Simulation summary

Within transition-state theory on HSE06-D3(BJ)//r2SCAN+rVV10, the reaction H* + H* → H2(g) (recombinative desorption) at neighbouring atoms of two dimers in one row (Ge-H and Ge-H) on otherwise clean Si(001)-2×1, with its top two layers of Ge (cell cross-section 2.36 nm² parallel to the surface) (remark: r2SCAN+rVV10 missed its lab check on barriers; the reference surface relaxed to a lower form) is found to have a log10 of the rate constant of crossing the barrier in s⁻¹ (400 °C) of 2.7, a log10 of the rate constant of crossing the barrier in s⁻¹ (600 °C) of 5.1, a log10 of the rate constant of crossing the barrier in s⁻¹ (800 °C) of 6.7 and a log10 of the rate constant of crossing the barrier in s⁻¹ (1000 °C) of 7.7.

Within transition-state theory on HSE06-D3(BJ)//r2SCAN+rVV10, the etch step (*O)3SiF + HF(g) + HF(g) → (*O)2SiF2 + *OH + HF(g) (HF breaking the Si-O back bond, with a second HF as the proton's relay) on amorphous SiO2 with 1.4 free OH per nm² (at the Si that starts bonded to F at 1.58, O at 1.63, O at 1.63 and O at 1.65 Å, whose 1.65 Å bond breaks, 1.45 nm² cell) (remark: r2SCAN+rVV10 missed its lab check on barriers; a lower adsorbed state, with the proton already passed, may exist; a lower path may exist; one patch of a glass that a learned potential made; one site of one small amorphous model; other bonds change too; the surface is metastable, as it has a lower form) is found to have a log10 of the rate constant of crossing the barrier in s⁻¹ (from the adsorbed state, 25 °C) of -4.7, a log10 of the rate constant of crossing the barrier in s⁻¹ (from the adsorbed state, 250 °C) of 2.6 and a log10 of the rate constant of crossing the barrier in s⁻¹ (from the adsorbed state, 600 °C) of 6.5.

Within transition-state theory on rev-vdW-DF2//r2SCAN+rVV10, the reaction Si2H6(g) + H* → Si2H5* + H2(g) (exchange with a surface group; the molecule's Si atom gives one of its own H atoms to the leaving group, and takes the surface's) at a surface Si atom at a step's edge on H-covered Si(001)-2×1 with unrebonded SB steps (4.73 nm² cell) (remark: not checked against measurements) is found to have a log10 of the rate constant of crossing the barrier in s⁻¹ (from the adsorbed state, 800 °C) of 4.6.

Within transition-state theory on r2SCAN+rVV10, the reaction N-H* + RuCp2 → N-Ru(C5H5)* + CpH (first ligand exchange) on β-phase Si3N4(0001) with surface group densities of 6.0 nm⁻² (NH2) and 6.0 nm⁻² (NH) (cell cross-section 1.50 nm² parallel to the surface) (remark: this method missed its lab check on barriers; the products lie above the transition state) is found to have a log10 of the rate constant of crossing the barrier in s⁻¹ (from the adsorbed state, 100 °C) of -20.7, a log10 of the rate constant of crossing the barrier in s⁻¹ (from the adsorbed state, 200 °C) of -13.7, a log10 of the rate constant of crossing the barrier in s⁻¹ (from the adsorbed state, 300 °C) of -9.1 and a log10 of the rate constant of crossing the barrier in s⁻¹ (from the adsorbed state, 400 °C) of -5.8.